## cobalt zirconium silicide Co2ZrSi2 (I4/mmm), (100) face, thickness t = 7.4 Å
PW91 results
N(E) within ~0.2 eV of E_F: 0.999 states/eV per atom

## rocksalt neodymium monoxide
GGA-PBE results
magnetic moment: 1.8 μB per atom

## scandium aluminum gallium sulfide ScAl3Ga4S12 (R3)
PET-OMat-S (machine-learned potential) results
average volume per atom: 19 A^3/atom

## Si6GeCSn4 (Pm)
AM05 results
remark: doubtful
N(E) within ~0.4 eV of E_F: 0.186 states/eV per atom

## PbGeCSi (11-20) surface (R3m), thickness t = 5.7 Å
GGA-PBEsol results
N(E) within ~0.2 eV of E_F: 0.547 states/eV per atom

## Ag-Cu-Sn compound Ag2CuSn (Pmm2), point defect Au_Cu, 25% Au-doped
r2SCAN+rVV10+SOC results
N(E) within ~0.4 eV of E_F: 0.252 states/eV per atom

## scandium indium aluminum nitride Sc2InAl2N5 (C2/m), (100) face, thickness t = 13.2 Å
GGA-PBEsol results
E_surf: 2.9 J m-2

## LiMg7 (P-6m2), Zn substituting for Mg (site 3 of 3), under +0.5% of biaxial strain in the (0001) plane, 1 in 21
GGA-PBEsol results
substitution energy: 0.1 eV

## K2NiF4-type Sr2VO4
HSE results
magnetic moment: 0.1 μB per atom

## zinc ferrite (I4_1/amd), point defect Co_Fe, 1 out of 8
PBEsol+U results
total spin moment m_s of the cell: 1 μB
maximum local spin moment: 4.214 μB

## Mg2SnSiN4 (100) surface (I-4), thickness t = 11.8 Å
GGA-PBE results
IP: 5.0 eV

## zinc-blende FeN (F-43m), (110) surface, 10.3 Å film
GGA-PBEsol results
remark: doubtful
mean NN distance: 1.775 Å
slab thickness between the outermost nuclei: 8.988 Å
minimum atomic pair distance r_min: 1.733 Å

## TiSiC2 (P3m1), point defect N_C (site 4 of 6), 1 out of 18
HSEsol results
total spin moment m_s of the cell: 1 μB
maximum local spin moment: 0.119 μB

## Cs2PtH3F3 (110) surface (Fmm2), thickness t = 6.2 Å
GGA-PBEsol results
IP: 5.4 eV

## delafossite AgAlO2 (R-3m), (11-20) surface, 8.7 Å film
PET-MAD-S 1.6 (machine-learned potential) results
E_surf: 1.4 J m-2

## Pt-Au compound PtAu (P-6m2), (11-20) face, thickness t = 5.6 Å
r²SCAN results
E_surf: 1.5 J m-2